Calculated properties

When VNbO4 (P-421m, No. 113) (in the ferromagnetic phase) is calculated with PBE+U, the net magnetic moment is 0.33 μB per atom.